Crystal & Space group & System & Functional & ΔE_sub [eV] \\
\hline
monoclinic Sn2GeSi & Pm, no. 6 & Al_{Sn} center (site 4 of 6), 1 out of 12 & DFT (PBEsol) & 0.2 \\